At the r2SCAN+rVV10 level, CsZrTe2 (R-3m) shows a mean atomic volume of 34.2 Å3/atom.

At the r2SCAN+rVV10 level, the (111) facet of LuPd3 (Pm-3m) shows an electron work function of 4.31 eV.

According to DFT-r2SCAN, HfTaCuAl3 (R3m) has a mass density of 8.94 g/cc, an E_hull (compound itself excluded from the hull) of 5 meV atom⁻¹, a cohesion energy of 5.29 eV atom⁻¹ and an electronic DOS g(EF) of 0.40 per eV per atom.

According to DFT-r2SCAN, YCo4B (P6/mmm) (remark: the magnetic order is undecided) has a total magnetic moment per atom of 0.75 μB/atom. In the lab, it shows a saturation moment per atom of 0.443 μB.

At the DFT-PBEsol level, Sc2MoSi2 (P4/mbm) shows a mass density of 4.81 g/cc, an E_hull (compound itself excluded from the hull) of 66 meV atom⁻¹ and an electronic DOS g(EF) of 0.60 per eV per atom.

According to DFT-r2SCAN, Ru5Si4 (Pnma) has a shear modulus μ of 113 GPa and a tensile modulus of 295 GPa.

At the DD-RSH-CAM with spin-orbit coupling level, Si2As2H7 (P2_1/c) shows an offset of the lowest direct gap above the band gap calculated with DD-RSH-CAM of 0.05 eV.

According to DFT-HSE06, LiAl4Sb4Br (Pmn2_1) has a calculated direct band gap of 1.86 eV.

According to r2SCAN+rVV10, Bi2MgTe4 (C2/m) has a compression modulus of 29 GPa.

At the DFT-PBEsol level, the (001) facet of CaLa3Ga4 (Pmmn) shows a surface energy of 0.52 J/m^2.

At the r2SCAN+rVV10 level, MoGaAl (Amm2) shows a mass density of 7.16 g/cc, an E_hull (compound itself excluded from the hull) of 9 meV atom⁻¹, a cohesion energy of 4.53 eV atom⁻¹ and an electronic DOS g(EF) of 0.22 per eV per atom.

At the RPBE level, the (11-20) surface of Cu31Zn6Ga14 (R3m) (remark: on the Cu9Zn2Ga4 side of (11−20), C next to Cu, O to Cu and Ga) shows a RPBE activation energy for CO2 dissociation from the gas phase of 1.11 eV and an ETS for CO2 dissociation in RPBE of 1.11 eV.